Computed values

Within EAM (force field), Co3Fe3Ni in I4mm (-2.4% isotropic strain within the (110) plane) is found to have an energy relative to the unstrained cell of 5.040 meV/atom and a mean in-plane stress, positive in tension of -3.364 GPa.
Within SCAN, Ag2CdGeS3Se in Cm is found to have a calculated band gap of 0.7 eV.
Within HSE06+D3, C8H16N2O8S2 in P-1 (-1% uniaxial strain along [001]) is found to have a calculated band gap of 4.8 eV.
LaY2O4 in Cmcm was studied in HISS (remark: doubtful: the average over energy may be far from the value at the Fermi level itself, and can even change the other way), where its density of states within about 0.4 eV of the Fermi level equals 0.125 states/eV per atom.
BPt6V2 in Fm-3m was studied in DFT-r2SCAN, where its formation energy equals -0.4 eV/atom.
CSc2SnZn in P4/mmm was studied in BEEF-vdW, where its elastic constant C33 equals 162.8 GPa, its elastic constant C44 equals 72.85 GPa, its Poisson's ratio (Hill average) equals 0.211, its longitudinal speed of sound in a polycrystal equals 5.878 km/s, its transverse speed of sound in a polycrystal equals 3.555 km/s and its elastic Debye temperature equals 450.4 K.
Within DFT-HSE06, Bi2FeO6 in Pnnm is found to have a net magnetic moment of 0.3 μB/atom.
Al3Ga2Li3Pd in P-62m was studied in PET-MAD-S 1.6 (machine-learned potential), where its bulk modulus equals 64 GPa.
O2S in I41/amd was studied in r2SCAN+rVV10, where its calculated band gap equals 0.0 eV.
Within PET-MAD-S 1.6 (machine-learned potential), CdNbF6 in Fm-3m is found to have a volume of 19 Å³/atom.
Cr6N in P-31m was studied in OFR2 (remark: doubtful: it includes the strain energy of another functional's geometry), where its formation energy equals 0.0 eV/atom.
Within DFT-r2SCAN, Au2Sr in P6/mmm is found to have a formation energy of -0.8 eV/atom.